## interstitial H near the interfaces of the ZrO2/SiO2/Si(001) structure, depth 6.5 Å in Si at interface 1 (top (001) Si face against SiO2), bonded to 2 Si in charge state +1 and to 1 Si in charge state -1
hybrid DFT (HSE06) results
remark: one site in one model; shallow levels aren't counted; its depth differs with its charge
equilibrium charge state at E_F = E_VBM of Si: 1 e
q(E_F = E_C), Si: -1 e

## aqueous-phase oxidation by the HO2⁻ anion of the Si–H bond in SiGe modeled as a SiH(GeH3)F–H cluster, multistep oxidation in 1 M etchant with 3 extra explicit solvent waters
DLPNO-CCSD(T)/CBS//B3LYP-D4 plus ωB97M-V/SMD solvation results
remark: this method missed its lab check
ΔG_RC relative to isolated reactants (T = 25 °C): 22.3 kJ/mol
Gibbs free energy change for forming the intermediate adduct from the separated reactants at 25 °C: -31.6 kJ/mol
ΔG(TS2) vs. separated reactants (O–H formation, Si–H and O–O scission, H transfer, 25 °C): 22.0 kJ/mol
ΔG_PC relative to isolated reactants (T = 25 °C): -472.9 kJ/mol

## gas-phase ion-pair formation e⁻ + Ti(NMe2)3 → Ti(NMe2)2⁺ + NMe2⁻ + e⁻
B2GP-PLYP-D3(BJ)//ωB97X-D3(BJ) results
remark: not checked against measurements
thermochemical reaction threshold ΔE(0 K): 8.86 eV

## alpha-GeSe, Ru atom occupying a Ge lattice site (RuGe)
hybrid DFT (HSE06) results
remark: a further charge may be stable
highest stable charge state: 0.00 e

## a-Ga-Zn-O (cation ratio Ga:Zn = 5:1), Ga atom (neighbours O at 1.82, 1.83, 1.88 and 2.03 Å; nearest metal Ga at 2.73 Å; 1.92 Å from the defect) at an O vacancy (charge +2; the missing O was bonded to 3 Ga and 1 Zn; nearest metals Ga at 1.9 Å, Zn at 2.4 Å, Ga at 2.4 Å, Ga at 2.5 Å and Ga at 3.2 Å)
LAK ΔSCF on r2SCAN geometries results
remark: not checked against measurements; a learned potential made the glass; without the cell's charged background, about 0.2 eV higher per unit of positive charge
ΔBE(Ga 2p) relative to the Ga mean in the defect-free film: 1.01 eV

## cyclo[CH2CH2CH2CH2CH](ads) on IrAl(110), Al/Ir-terminated
optB88-vdW//rev-vdW-DF2 results
remark: the same calculation in rev-vdW-DF2 missed its lab check
formation energy referenced to gas-phase CH4 and H2: 3.56 eV

## Σ31 (651)[-111] symmetric tilt grain boundary in CsCl-type RhAl
DFT (r2SCAN) results
remark: not checked against measurements
separation energy: 2.86 J/m2

## bare NiAl(110), C atom (bonded to 3 H and N; one of 3 alike) of intact adsorbed NMe3, coverage 1.08 per nm²
RPBE ΔSCF on r2SCAN+rVV10 geometries results
remark: its lab check passed, but had no case like this; the hole is probably overscreened in this small cell
C 1s binding energy (referenced to the Fermi level, calibrated to one measured line): 286.00 eV

## pristine W(110), MoOCl4 adsorbed on a full inhibitor layer of 3-hexyne (bound by hexyne → C6H9* + ½ H2; 3.4 per nm²), 1.48 nm² of surface per supercell
rev-vdW-DF2//r2SCAN+rVV10 results
remark: not checked against measurements; the adsorbed precursor is ionized, so this holds only at about one per cell
E_ads of the molecule (negative = bound): -1.41 eV

## the aqueous half-reaction [Co(C2H4NO2)(H2O)4]²⁺ + e⁻ ⇌ [Co(C2H4NO2)(H2O)4]⁺, ligand, in any protonation state: glycinate
ωB97M-V/C-PCM//B3LYP-D4 with no outer waters and a literature proton hydration energy results
remark: the same calculation in ωB97M-V/SMD missed its lab check
standard potential E° vs. SHE: 2.22 V

## m-HfO2 (111) slab in vacuum (P21/c, 6 cation layers), clean slab
r2SCAN+rVV10 results
remark: this method missed its lab check
cation layer 1–2 spacing change vs. bulk (layer 1 at surface, avg. of both sides): -0.2 %
cation layer 2–3 spacing change vs. bulk (layer 1 at surface, avg. of both sides): 0.1 %
cation layer 3–4 spacing change vs. bulk (layer 1 at surface, avg. of both sides): 0.1 %

## gas-phase reaction CoCp(CO)(N2) → CoCp(CO) + N2
a collision-limit estimate on ωB97M-V//PBE0-D3(BJ) results
remark: not checked against measurements; unsure, as CCSD(T) disagrees; a ground state's spin is unsure; at the collision or kT/h limit
common logarithm of an upper bound on the high-pressure-limit rate constant in s⁻¹ at 200 °C: 13.0
common logarithm of an upper bound on the high-pressure-limit rate constant in s⁻¹ at 300 °C: 13.1
common logarithm of an upper bound on the high-pressure-limit rate constant in s⁻¹ at 400 °C: 13.1

## P21/c HfO2 with 6.25% of the cations replaced by Si, lattice-matched to the polar phase's (111) plane under +1% biaxial strain, own minimum-energy orientation, cation disorder from a single Hf30Si2O64 SQS
r2SCAN+rVV10 results
remark: the monoclinic phase is strongly distorted
crystal density: 9.621 g/cm³
effective polar optical phonon frequency: 259 cm^-1

## the reaction BC* → B* + C* on Al-terminated RuAl(100)
r2SCAN+rVV10//rev-vdW-DF2 results
remark: the same calculation in rev-vdW-DF2 missed its lab check
activation energy from the adsorbed reactant: 2.28 eV

## S⁺ fragment ion production via e⁻ + SiS2 → SiS + S⁺ + 2e⁻ in the gas phase
r2SCAN-D4//ωB97X-D3(BJ) results
remark: not checked against measurements
thermochemical reaction threshold ΔE(0 K): 14.08 eV

## the gas-phase dissociative electron attachment e⁻ + RhCl2Br → RhClBr⁻ + Cl
ωB97M-V//ωB97X-D3(BJ) results
remark: not checked against measurements; a ground state's spin is unsure
thermochemical reaction threshold ΔE(0 K): -1.44 eV